DFT results

Q: What does transition-state theory on rev-vdW-DF2//r2SCAN+rVV10 give for the reaction O-H* + Ru(EtCp)2 → O-Ru(EtCp)* + EtCpH (Ru(EtCp)2 = bis(ethylcyclopentadienyl)ruthenium) on aminated (001) facet of monoclinic HfO₂ with bridge sites occupied by NH₂ at 3.8 groups/nm² and OH at 3.8 groups/nm² (A = 1.06 nm², P = 10 Pa) (remark: this method missed its lab check on sticking probabilities; a higher saddle may lie on the way; crowded by its periodic images; the slab has a lower form)?
A: The Arrhenius activation energy of the reaction from the adsorbed state at 250 °C is 2.23 eV, the log10 of the surface reaction rate constant relative to the adsorbed state, k in s⁻¹, T = 250 °C is -8.3, the log10(k_rev/s⁻¹) at 250 °C is 6.6 and the log10 of the reaction probability per surface collision at 250 °C is -19.3.